Simulation summary

ZnBa2P2 (Ibam, orthorhombic); r²SCAN+rVV10; rms displacement along one axis at 0 K (Ba) 0.041 Å; rms displacement along one axis at 0 K (Zn) 0.047 Å; rms displacement along one axis at 0 K (P) 0.055 Å
STPP (C2/c, monoclinic), electrons in the conduction band; HSE06 + SOC; Seebeck coefficient at 300 K (doping 1e+18 per cm³) -407 μV/K; Seebeck coefficient at 300 K (doping 1e+19 per cm³) -216 μV/K; Seebeck coefficient at 300 K (doping 1e+20 per cm³) -70 μV/K
Ag2AuAsS4 (I-4); DFT (r2SCAN) (remark: has imaginary modes; without LO-TO splitting); highest zone-center phonon 342 cm⁻¹
InCdAgSe3 (Cm, monoclinic); r²SCAN + SOC (remark: The undoped crystal's own electrons and holes change the coefficient by 10 μV/K or more up to 10¹⁸ per cm³ at 300 K, up to 10¹⁹ at 600 K and up to 10²⁰ at 900 K, and the second set's often at heavier doping and lower temperature too. Those values, of which some even have their sign reversed, hang on the gap, and on giving electrons and holes the same relaxation time. r2SCAN usually makes a gap too narrow. HSE06 gives these bands a gap of 0.71 eV); undoped conductivity over relaxation time (third, 300 K) 0.030 ×10¹⁸ per Ω m s; undoped conductivity over relaxation time (third, 600 K) 0.45 ×10¹⁸ per Ω m s; undoped conductivity over relaxation time (third, 900 K) 1.3 ×10¹⁸ per Ω m s
BiMg2ZrO6 (R3); DFT (r2SCAN); rms displacement at 298 K (O, c) 0.083 Å; rms displacement at 298 K (O, perpendicular to c) 0.075 Å
trigonal potassium lithium sulfate; DFT (r2SCAN); highest phonon frequency 1202 cm-1; highest longitudinal phonon frequency at gamma 1202 cm-1; mean phonon frequency 457 cm-1; Debye temperature of the mean phonon frequency 876 K; widest phonon gap 359 cm-1; zero point energy 84.9 meV/atom
La2CuAlS5 (Cmc21), at 300 K; DFT (r2SCAN); median free path (heat carriers) 16 nm; median speed (heat carriers) 2.3 km/s; median lifetime (heat carriers) 5.9 ps
cobalt diphosphide (P21/c, monoclinic); r²SCAN + SOC (remark: The undoped crystal's own electrons and holes change the coefficient by 10 μV/K or more up to 10¹⁹ per cm³ at 600 K and up to 10²⁰ at 900 K, and the second set's often at heavier doping and lower temperature too. Those values hang on the gap, and on giving electrons and holes the same relaxation time. r2SCAN usually makes a gap too narrow. HSE06 gives these bands a gap of 0.77 eV); undoped conductivity over relaxation time (best conducting, 300 K) 0.00022 ×10¹⁸ per Ω m s; undoped conductivity over relaxation time (best conducting, 600 K) 0.13 ×10¹⁸ per Ω m s; undoped conductivity over relaxation time (best conducting, 900 K) 1.3 ×10¹⁸ per Ω m s; undoped conductivity over relaxation time (second, 300 K) 5.9e-05 ×10¹⁸ per Ω m s; undoped conductivity over relaxation time (second, 600 K) 0.050 ×10¹⁸ per Ω m s; undoped conductivity over relaxation time (second, 900 K) 0.65 ×10¹⁸ per Ω m s
strontium nitride iodide (R-3m, rhombohedral); hybrid DFT (HSE06); electronic permittivity 4.83; refractive index 2.20; birefringence 0.004; reflectance below the gap 0.140; electronic polarisability 14.2 Å³ per formula unit
SnAg2BaSe4 (I222, orthorhombic); r²SCAN + SOC (remark: The undoped crystal's own electrons and holes change the coefficient by 10 μV/K or more up to 10¹⁸ per cm³ at 600 K and up to 10¹⁹ at 900 K, and the second set's often at heavier doping and lower temperature too. Those values hang on the gap, and on giving electrons and holes the same relaxation time. r2SCAN usually makes a gap too narrow. HSE06 gives these bands a gap of 0.88 eV); undoped Seebeck coefficient (c, 300 K) -152 μV/K; undoped Seebeck coefficient (c, 600 K) -85 μV/K; undoped Seebeck coefficient (c, 900 K) -40 μV/K
Tl3SbS4 (P-1), electrons; r²SCAN + SOC; Seebeck coefficient at 900 K (doping 1e+18 per cm³) -608 μV/K; Seebeck coefficient at 900 K (doping 1e+19 per cm³) -411 μV/K; Seebeck coefficient at 900 K (doping 1e+20 per cm³) -225 μV/K; Seebeck coefficient at 900 K (doping 1e+21 per cm³) -82 μV/K
GaFe6Si (P4/mmm, tetragonal); DFT (r2SCAN); vibrational free energy (50 K) 41 meV/atom; vibrational free energy (100 K) 40 meV/atom; vibrational free energy (200 K) 28 meV/atom; vibrational free energy (298 K) 5 meV/atom; vibrational free energy (600 K) -104 meV/atom; vibrational free energy (1000 K) -307 meV/atom
Ba3Sb2O6 (P-1); DFT (r2SCAN); nearest neighbours (Sb–O) 1.93 Å; nearest neighbours (Ba–O) 2.56 Å
thallium(I) oxalate (P21/c, monoclinic), free holes; r²SCAN + SOC; highest power factor over relaxation time (300 K) 19 ×10¹⁰ W/(m K² s); highest power factor over relaxation time (600 K) 32 ×10¹⁰ W/(m K² s); highest power factor over relaxation time (900 K) 36 ×10¹⁰ W/(m K² s)
K2CrCl5·H2O (Pnma); r²SCAN+U; rms displacement at 298 K (Cl, a) 0.173 Å; rms displacement at 298 K (Cl, b) 0.160 Å; rms displacement at 298 K (Cl, c) 0.166 Å
SnCu4P10 (R3m, rhombohedral), T = 600 K; DFT (r2SCAN); frequency below which heat is carried (50%) 116 cm-1; frequency below which heat is carried (90%) 176 cm-1
BiYRb2Se4 (P2/m, monoclinic), T = 300 K; r²SCAN+rVV10; lattice thermal conductivity 1.9 W/(m K); isotopically pure lattice thermal conductivity 2.0 W/(m K); lattice thermal conductivity in 100 nm grains 1.5 W/(m K); lattice thermal diffusivity 1.5 mm²/s; isochoric heat capacity 1.31 MJ/(m³ K); heat capacity weighted anharmonic linewidth percent of frequency 2.4
CoTeO3 (Pnma); r²SCAN+U; highest phonon frequency 723 cm-1; highest longitudinal phonon frequency at gamma 723 cm-1; mean phonon frequency 318 cm-1; Debye temperature of the mean phonon frequency 609 K; widest phonon gap 88 cm-1; zero point energy 59.1 meV/atom
BaZn2V2O8 (P-3); DFT (r2SCAN); electron Frohlich coupling 9.13; hole Frohlich coupling 8.63; mean longitudinal polar phonon 42 meV
La4Si2O7S3 (I41/amd), at 600 K; DFT (r2SCAN); frequency below which heat is carried in 100 nm grains (50%) 47 cm-1; frequency below which heat is carried in 100 nm grains (90%) 239 cm-1
In2Au2Se3S (C2, monoclinic); r²SCAN+rVV10 and r²SCAN; electron Frohlich coupling 1.11; electron polaron binding 19 meV; mean longitudinal polar phonon 16 meV
In3Bi2S7 (Cmc21, orthorhombic), T = 300 K; r²SCAN+rVV10; frequency below which heat is carried in 100 nm grains (50%) 30 cm-1; frequency below which heat is carried in 100 nm grains (90%) 115 cm-1
cinnabar-type mercury selenide (P3221, trigonal), free holes; r²SCAN + SOC (remark: The undoped crystal's own electrons and holes change the coefficient by 10 μV/K or more up to 10¹⁸ per cm³ at 900 K, and the second set's often at heavier doping and lower temperature too. Those values hang on the gap, and on giving electrons and holes the same relaxation time. r2SCAN usually makes a gap too narrow. HSE06 gives these bands a gap of 1.40 eV); Seebeck coefficient at 300 K (doping 1e+18 per cm³) 627 μV/K; Seebeck coefficient at 300 K (doping 1e+19 per cm³) 429 μV/K; Seebeck coefficient at 300 K (doping 1e+20 per cm³) 233 μV/K; Seebeck coefficient at 300 K (doping 1e+21 per cm³) 71 μV/K
ordered In0.875Al0.125P (F-43m, cubic); r²SCAN+rVV10; mean linear thermal expansion at 300 K 4.4 ppm/K; mean linear thermal expansion from 300 to 1000 K 5.1 ppm/K; fully quasi harmonic thermal expansion at 300 K 4.4 ppm/K; mean Gruneisen parameter at 300 K 0.63; thermal pressure at 300 K 0.94 MPa/K; zero point swelling 0.40 % of volume